Relaxed structures from a DFT study of B on Al's site at the As core of the 30° Shockley partial in AlAs (F-43m)

They can include metastable forms and reference structures, such as a clean host or a free molecule. Learned potentials proposed many of the starting structures, and made any amorphous part.

The defect in the dipole's cell (Al287As288B), relaxed in r2SCAN:
576
Lattice="21.4726 -19.6914 0.9582 20.3661 19.6914 -0.876 0 0 16.0645" pbc="T T T"
As 12.515 9.415 -0.378
Al 14.853 10.23 -0.255
Al 28.767 10.23 -0.313
As 17.217 6.141 -0.207
As 24.185 6.131 -0.176
Al 26.497 6.945 -0.232
Al 19.543 6.954 -0.175
As 19.52 9.412 -0.188
As 26.464 9.403 -0.234
Al 21.842 10.228 -0.183
As 14.882 12.693 -0.229
Al 17.216 13.511 -0.154
Al 24.166 13.505 -0.18
Al 24.255 3.673 -0.121
As 21.85 12.687 -0.148
As 17.286 15.971 -0.064
As 24.234 15.962 -0.121
Al 15.227 0.416 0.026
Al 22.063 0.398 0.026
Al 19.622 16.806 -0.043
As 12.981 -0.461 0.097
Al 12.941 -2.923 0.238
Al 26.905 -2.864 0.222
As 10.638 -3.827 0.27
As 29.342 -6.955 0.382
Al 10.709 -6.262 0.425
As 31.694 -3.598 0.369
Al 31.672 -6.083 0.473
As 8.395 -7.022 0.599
Al 6.186 -2.905 0.679
Al 34.05 -2.818 0.827
As 6.152 -0.436 0.832
Al 3.916 0.441 0.947
As 41.283 -0.421 1.064
Al 38.982 0.412 1.13
As 34.213 -0.373 1.226
As 4.248 2.881 1.2
Al 6.617 3.655 1.258
As 6.662 6.123 1.366
Al 34.543 3.755 1.478
As 34.581 6.207 1.516
As 32.237 3.022 1.635
Al 9.003 6.928 1.55
Al 11.349 10.264 1.607
As 9.591 -0.655 1.668
As 11.442 2.81 1.666
As 13.707 6.137 1.707
Al 29.954 7.01 1.658
As 29.935 9.457 1.678
Al 13.763 3.677 1.783
Al 27.722 3.681 1.827
As 20.705 6.131 1.841
As 27.662 6.144 1.769
Al 23.023 6.945 1.832
Al 16.04 6.955 1.788
As 16.026 9.415 1.765
As 22.993 9.403 1.823
Al 18.355 10.231 1.819
Al 25.307 10.215 1.784
As 25.299 12.671 1.816
As 30.08 -0.43 1.918
As 18.452 2.859 1.889
As 25.418 2.857 1.892
Al 20.772 3.674 1.901
As 18.374 12.692 1.855
Al 20.699 13.512 1.87
Al 23.098 16.802 1.92
As 23.25 -0.424 2.036
Al 11.766 0.388 2.021
Al 18.595 0.405 2.049
Al 25.558 0.399 2.002
As 20.77 15.972 1.951
As 16.286 -0.415 2.093
As 18.761 -16.815 2.209
Al 21.076 -15.986 2.169
As 21.143 -13.525 2.248
As 21.069 -3.692 2.18
Al 16.392 -2.872 2.193
Al 23.39 -2.878 2.182
Al 16.524 -12.686 2.31
Al 23.466 -12.709 2.254
As 16.526 -10.23 2.336
As 23.49 -10.247 2.282
Al 18.84 -9.419 2.287
Al 25.819 -9.435 2.324
As 18.815 -6.961 2.27
As 25.81 -6.974 2.296
Al 14.164 -6.156 2.346
Al 21.133 -6.149 2.25
As 14.075 -3.7 2.279
As 28.096 -3.691 2.27
Al 30.421 -2.832 2.306
Al 32.213 0.669 2.303
Al 28.14 -6.15 2.365
Al 9.558 -3.031 2.357
As 30.498 -10.284 2.466
Al 11.878 -9.415 2.454
As 11.85 -6.951 2.47
As 32.843 -6.947 2.512
Al 7.239 -6.212 2.618
Al 35.188 -6.158 2.727
As 7.257 -3.764 2.676
Al 7.517 0.392 2.705
As 35.247 -3.696 2.815
Al 37.602 -2.884 2.91
As 2.854 -0.424 2.968
Al 0.56 0.418 3.03
As 37.82 -0.428 3.115
Al 35.518 0.378 3.216
As 7.832 2.803 3.26
As 35.664 2.863 3.447
Al 33.424 7.017 3.539
Al 10.193 3.588 3.605
As 10.184 6.072 3.589
As 12.516 9.417 3.639
Al 31.142 3.826 3.676
As 31.1 6.261 3.663
Al 12.513 6.941 3.692
Al 28.776 10.244 3.702
As 14.94 2.857 3.831
As 28.887 2.859 3.824
As 17.211 6.133 3.811
As 24.189 6.132 3.838
Al 19.538 6.948 3.844
Al 26.501 6.954 3.782
As 19.517 9.408 3.829
As 26.469 9.412 3.782
Al 14.851 10.236 3.762
Al 21.838 10.225 3.835
As 14.875 12.702 3.789
Al 24.167 13.507 3.841
As 21.943 2.854 3.918
Al 17.274 3.675 3.881
Al 24.253 3.673 3.893
As 21.85 12.687 3.87
Al 17.21 13.513 3.865
As 24.228 15.973 3.915
As 19.783 -0.421 4.049
As 26.686 -0.424 4.044
Al 22.085 0.399 4.031
Al 28.991 0.38 3.963
As 17.274 15.974 3.958
Al 19.608 16.804 3.973
Al 15.065 0.409 4.069
As 22.23 -16.812 4.169
Al 17.6 -15.991 4.231
Al 24.561 -15.986 4.175
As 17.572 -3.691 4.202
As 24.568 -3.699 4.213
Al 19.889 -2.876 4.173
Al 26.893 -2.872 4.246
As 12.723 -0.427 4.174
As 17.665 -13.525 4.303
As 24.63 -13.526 4.263
Al 19.981 -12.704 4.263
Al 26.966 -12.719 4.322
As 26.999 -10.252 4.342
As 19.996 -10.242 4.293
Al 22.318 -9.427 4.287
As 15.336 -6.964 4.341
As 22.3 -6.967 4.267
Al 24.627 -6.157 4.29
Al 17.647 -6.147 4.276
Al 12.939 -2.88 4.301
As 13.052 -10.225 4.436
Al 15.364 -9.418 4.353
Al 29.333 -9.427 4.449
As 29.347 -6.95 4.397
As 31.71 -3.589 4.381
Al 10.68 -6.138 4.493
Al 31.678 -6.078 4.486
As 10.631 -3.652 4.493
As 8.391 -6.995 4.614
Al 6.182 -2.899 4.726
Al 34.09 -2.849 4.829
As 6.453 -0.435 4.802
Al 4.109 0.41 4.937
Al 32.283 0.669 4.891
As 41.221 -0.423 5.091
Al 38.923 0.414 5.164
As 4.274 2.867 5.21
As 34.423 -0.44 5.26
Al 6.622 3.668 5.263
As 6.668 6.134 5.372
Al 34.565 3.768 5.477
As 34.584 6.221 5.532
Al 9.007 6.935 5.56
Al 11.35 10.27 5.622
As 11.396 2.79 5.707
As 32.28 3.002 5.655
As 13.696 6.123 5.728
Al 29.946 7.018 5.688
As 29.932 9.462 5.7
Al 13.739 3.657 5.81
Al 27.712 3.683 5.816
As 27.656 6.145 5.783
Al 16.032 6.947 5.804
Al 23.026 6.943 5.846
As 16.021 9.409 5.779
As 22.992 9.401 5.839
Al 18.352 10.226 5.834
Al 25.306 10.211 5.801
As 25.295 12.666 5.838
As 18.46 2.861 5.904
As 25.409 2.856 5.905
Al 20.778 3.674 5.917
As 20.708 6.131 5.857
As 18.372 12.687 5.869
Al 20.696 13.509 5.886
Al 23.074 16.809 5.939
As 16.312 -0.42 6.046
As 30.276 -0.363 5.96
Al 18.612 0.407 6.032
Al 25.524 0.398 6.032
As 20.756 15.97 5.965
As 23.224 -0.428 6.063
As 18.748 -16.814 6.224
Al 21.067 -15.985 6.184
As 21.054 -3.693 6.2
Al 16.419 -2.875 6.211
Al 23.377 -2.882 6.2
As 21.14 -13.524 6.262
Al 16.527 -12.678 6.325
Al 23.463 -12.701 6.269
As 23.492 -10.24 6.296
Al 18.837 -9.415 6.305
Al 25.823 -9.428 6.339
As 18.806 -6.957 6.29
As 25.82 -6.965 6.31
Al 21.126 -6.149 6.269
As 14.118 -3.706 6.294
As 28.122 -3.67 6.282
Al 30.452 -2.795 6.317
Al 11.649 0.389 6.267
As 16.522 -10.222 6.357
Al 14.173 -6.163 6.356
Al 28.151 -6.135 6.38
As 30.5 -10.279 6.48
Al 11.885 -9.439 6.456
As 11.868 -6.989 6.457
As 32.842 -6.943 6.529
Al 7.234 -6.22 6.646
As 7.235 -3.774 6.728
Al 9.537 -3.014 6.663
Al 35.186 -6.154 6.754
As 35.238 -3.693 6.857
Al 37.593 -2.876 6.939
As 2.88 -0.415 6.914
Al 0.579 0.42 6.998
Al 7.372 0.44 6.952
As 37.772 -0.416 7.173
As 9.539 -0.608 7.27
Al 35.47 0.439 7.302
As 7.783 2.859 7.3
As 35.664 2.899 7.47
Al 10.167 3.613 7.636
As 10.176 6.091 7.608
Al 33.419 7.022 7.561
Al 31.121 3.762 7.667
As 31.109 6.215 7.67
Al 12.51 6.947 7.709
As 12.516 9.422 7.655
Al 28.767 10.237 7.722
As 14.965 2.861 7.843
As 28.853 2.884 7.83
As 17.218 6.143 7.826
Al 26.497 6.944 7.802
As 19.516 9.41 7.846
As 26.464 9.401 7.799
Al 14.855 10.233 7.778
As 14.884 12.697 7.805
Al 29.026 0.433 7.913
As 21.942 2.853 7.938
Al 17.285 3.688 7.893
Al 24.255 3.672 7.912
As 24.185 6.129 7.856
Al 19.543 6.953 7.859
Al 21.837 10.224 7.852
As 21.84 12.683 7.888
Al 17.218 13.513 7.881
Al 24.154 13.499 7.859
As 24.182 15.958 7.937
As 26.724 -0.414 8.03
As 17.292 15.973 7.972
Al 19.629 16.806 7.999
As 19.75 -0.418 8.073
Al 15.232 0.418 8.066
Al 22.061 0.396 8.057
As 22.232 -16.811 8.176
Al 24.564 -15.986 8.18
As 17.561 -3.686 8.242
As 24.577 -3.694 8.223
Al 19.88 -2.873 8.199
As 12.988 -0.459 8.152
Al 17.609 -15.984 8.253
As 17.669 -13.52 8.318
As 24.632 -13.526 8.27
Al 19.984 -12.702 8.28
Al 26.968 -12.721 8.335
As 20.001 -10.241 8.306
Al 22.323 -9.426 8.303
As 22.306 -6.966 8.28
Al 24.632 -6.153 8.303
Al 17.637 -6.144 8.3
Al 12.998 -2.922 8.334
Al 26.904 -2.865 8.252
As 26.999 -10.253 8.358
Al 15.354 -9.414 8.375
As 15.321 -6.955 8.372
As 29.344 -6.953 8.413
As 31.696 -3.597 8.401
As 13.035 -10.207 8.473
Al 29.333 -9.43 8.465
Al 10.737 -6.287 8.522
Al 31.674 -6.082 8.505
As 8.401 -7.013 8.63
As 10.758 -3.875 8.578
Al 6.112 -2.897 8.746
Al 34.053 -2.818 8.858
As 6.154 -0.425 8.876
Al 3.914 0.444 8.987
As 41.286 -0.421 9.095
Al 38.984 0.412 9.16
As 4.238 2.887 9.236
As 34.215 -0.373 9.257
Al 6.596 3.689 9.299
As 6.656 6.148 9.403
Al 34.544 3.753 9.507
As 34.582 6.205 9.544
Al 9.002 6.934 9.586
Al 11.349 10.267 9.641
As 11.441 2.825 9.697
As 32.237 3.021 9.666
As 13.709 6.142 9.74
Al 29.954 7.01 9.691
As 29.936 9.458 9.712
As 9.596 -0.608 9.806
Al 13.764 3.684 9.815
As 27.662 6.144 9.804
Al 16.041 6.958 9.821
As 16.027 9.418 9.799
Al 25.31 10.219 9.816
As 25.304 12.675 9.849
As 30.08 -0.43 9.95
As 18.454 2.86 9.923
As 25.419 2.857 9.925
Al 20.774 3.676 9.934
Al 27.723 3.682 9.86
As 20.707 6.133 9.875
Al 23.025 6.947 9.864
As 22.995 9.405 9.855
Al 18.356 10.232 9.853
As 18.375 12.693 9.891
Al 20.701 13.513 9.91
Al 25.558 0.4 10.034
As 20.772 15.973 10.002
Al 23.101 16.802 9.99
As 16.301 -0.416 10.127
As 23.251 -0.424 10.067
Al 11.785 0.412 10.077
Al 18.604 0.407 10.082
As 18.762 -16.815 10.239
Al 21.077 -15.986 10.2
As 21.071 -3.692 10.209
Al 23.391 -2.878 10.212
As 21.144 -13.525 10.278
Al 16.525 -12.687 10.34
Al 23.468 -12.708 10.286
As 23.491 -10.247 10.313
Al 18.841 -9.42 10.318
As 18.816 -6.962 10.3
As 25.811 -6.975 10.327
Al 21.134 -6.149 10.281
As 28.096 -3.691 10.301
Al 16.401 -2.873 10.258
Al 30.422 -2.832 10.337
Al 32.213 0.668 10.333
As 16.527 -10.23 10.365
Al 25.82 -9.437 10.357
Al 14.162 -6.153 10.396
Al 28.14 -6.15 10.397
As 14.087 -3.696 10.385
As 30.499 -10.279 10.5
Al 11.881 -9.417 10.517
As 32.844 -6.945 10.545
As 11.853 -6.957 10.574
Al 7.244 -6.206 10.65
Al 9.56 -2.987 10.552
As 7.258 -3.756 10.705
Al 35.189 -6.157 10.76
As 35.247 -3.696 10.847
Al 7.501 0.424 10.761
Al 37.602 -2.884 10.943
As 2.847 -0.422 11.006
As 37.821 -0.428 11.146
Al 0.554 0.419 11.065
Al 35.519 0.376 11.247
As 7.818 2.829 11.291
As 35.665 2.86 11.476
Al 10.187 3.584 11.643
As 10.184 6.07 11.624
Al 33.429 7 11.573
Al 31.143 3.823 11.707
As 31.101 6.257 11.695
Al 12.511 6.939 11.726
As 12.516 9.415 11.673
Al 28.781 10.246 11.735
As 17.213 6.135 11.844
Al 26.503 6.96 11.815
As 26.474 9.419 11.814
Al 14.85 10.235 11.796
As 14.874 12.701 11.823
As 14.94 2.856 11.863
As 28.887 2.858 11.856
Al 17.274 3.676 11.913
Al 24.255 3.678 11.925
As 24.192 6.137 11.87
Al 19.541 6.952 11.877
As 19.522 9.412 11.863
Al 21.845 10.232 11.869
As 21.864 12.694 11.905
Al 17.209 13.513 11.899
Al 24.183 13.517 11.878
Al 28.991 0.379 11.995
As 21.947 2.858 11.95
As 17.27 15.973 11.994
As 24.287 15.979 11.973
Al 19.603 16.804 12.013
As 19.791 -0.419 12.083
As 26.686 -0.424 12.076
Al 15.087 0.408 12.102
Al 22.091 0.402 12.064
As 22.226 -16.81 12.203
Al 24.557 -15.983 12.213
As 17.599 -3.696 12.245
As 24.57 -3.699 12.243
Al 19.907 -2.875 12.209
As 12.756 -0.433 12.199
Al 17.601 -15.993 12.262
As 17.667 -13.526 12.333
As 24.628 -13.524 12.298
Al 19.982 -12.705 12.294
As 19.999 -10.243 12.323
Al 22.32 -9.428 12.318
As 22.303 -6.968 12.298
Al 17.657 -6.153 12.311
Al 24.629 -6.157 12.321
Al 26.895 -2.872 12.277
Al 26.965 -12.718 12.367
As 26.998 -10.25 12.38
Al 15.372 -9.426 12.387
As 15.349 -6.973 12.377
As 29.346 -6.949 12.43
As 31.709 -3.589 12.413
Al 12.876 -2.883 12.397
As 13.066 -10.248 12.476
Al 29.333 -9.426 12.484
Al 31.677 -6.078 12.519
As 8.396 -6.993 12.644
Al 10.659 -6.078 12.583
As 10.513 -3.559 12.802
Al 6.261 -2.896 12.788
As 6.428 -0.429 12.829
Al 34.089 -2.849 12.861
Al 32.283 0.667 12.922
Al 4.092 0.415 12.974
As 41.216 -0.422 13.126
Al 38.919 0.415 13.197
As 4.273 2.869 13.246
As 34.424 -0.44 13.291
Al 6.629 3.651 13.313
As 6.669 6.121 13.416
Al 34.567 3.758 13.51
As 34.59 6.209 13.565
Al 9.006 6.93 13.596
As 11.378 2.74 13.741
As 32.28 2.999 13.687
Al 29.948 7.014 13.72
As 29.934 9.458 13.731
Al 11.348 10.267 13.655
Al 13.724 3.632 13.841
Al 27.713 3.684 13.848
As 13.688 6.104 13.759
As 27.657 6.145 13.815
Al 16.025 6.938 13.836
As 16.02 9.403 13.811
Al 25.327 10.242 13.833
As 18.464 2.864 13.935
As 25.41 2.857 13.938
Al 20.782 3.681 13.949
As 20.715 6.139 13.889
Al 23.034 6.957 13.878
As 23.01 9.419 13.871
Al 18.351 10.224 13.867
As 18.374 12.685 13.901
As 25.34 12.71 13.87
Al 20.699 13.51 13.917
As 30.276 -0.365 13.992
As 20.765 15.971 13.997
Al 23.088 16.806 13.97
As 16.325 -0.42 14.081
As 23.227 -0.427 14.096
Al 18.622 0.41 14.066
Al 25.526 0.399 14.065
Al 21.065 -15.984 14.219
As 21.068 -3.693 14.234
Al 16.433 -2.875 14.24
Al 23.387 -2.88 14.233
As 18.746 -16.814 14.258
As 21.138 -13.523 14.296
Al 23.462 -12.7 14.304
As 23.491 -10.24 14.33
Al 18.843 -9.42 14.338
As 18.817 -6.962 14.323
As 25.819 -6.964 14.344
Al 21.134 -6.15 14.301
As 14.138 -3.716 14.323
As 28.122 -3.67 14.315
Al 30.452 -2.796 14.35
Al 11.622 0.314 14.266
Al 16.531 -12.685 14.357
As 16.53 -10.229 14.389
Al 25.822 -9.428 14.376
Al 14.182 -6.171 14.386
Al 28.151 -6.135 14.413
As 30.499 -10.283 14.513
Al 11.89 -9.456 14.482
As 11.882 -7.01 14.48
As 32.84 -6.945 14.562
Al 7.292 -6.162 14.677
B 9.523 -3.008 14.746
Al 35.183 -6.156 14.786
As 7.503 -3.691 14.753
As 35.233 -3.694 14.889
As 2.869 -0.417 14.947
Al 37.586 -2.876 14.971
Al 0.573 0.421 15.032
Al 7.408 0.357 14.965
As 9.529 -0.878 15.173
As 37.77 -0.417 15.207
Al 35.468 0.437 15.337
As 7.815 2.791 15.329
As 35.664 2.897 15.507
As 10.177 6.077 15.639
Al 33.423 7.01 15.59
Al 10.175 3.597 15.67
Al 31.121 3.759 15.699
As 31.11 6.212 15.702
Al 12.508 6.939 15.74
Al 29.027 0.432 15.945
As 14.962 2.857 15.874
As 28.853 2.883 15.862
Al 17.283 3.686 15.923
As 21.943 2.854 15.969
As 19.752 -0.417 16.109
As 26.725 -0.414 16.063
As 22.232 -16.81 16.21
Al 24.564 -15.987 16.215
Al 19.89 -2.872 16.229
Al 17.607 -15.985 16.288
As 24.631 -13.527 16.305
Al 19.984 -12.703 16.314
As 20.002 -10.242 16.342
Al 22.323 -9.426 16.337
As 22.308 -6.966 16.315
Al 24.633 -6.152 16.337
Al 17.645 -6.147 16.329
As 17.577 -3.689 16.265
As 24.579 -3.693 16.258
As 17.669 -13.522 16.353
Al 26.969 -12.727 16.372
As 26.998 -10.258 16.392
Al 15.36 -9.421 16.404
As 15.333 -6.964 16.398
As 13.044 -10.223 16.495
Al 29.331 -9.432 16.497
